Simulation summary

[DFT (r2SCAN)] amorphous InGaZnO4, Ga atom (bonded to 5 O; 3.77 Å from the defect) at an O vacancy holding one H (charge +1; as H on metal; the missing O was bonded to 1 In and 3 Zn; nearest metals Zn at 1.9 Å, Zn at 2.0 Å, In at 2.0 Å, Zn at 2.8 Å and Zn at 3.3 Å) (remark: such values missed their lab check; a learned potential made the glass; includes a lasting rearrangement of the glass): ⁷¹Ga quadrupole coupling constant (C_Q) = -3.3 MHz, quadrupolar asymmetry = 0.46